DFT results

| compound | symmetry | functional | D(E) averaged from about 0.2 eV below to about 0.2 eV above E_F [states/eV per atom] | average band velocity magnitude at E_F [10⁵ m/s] |
|---|---|---|---|---|
| CsCl-type LaZn | Pm-3m | PBE+D3(BJ) | 1.015 | 4.318 |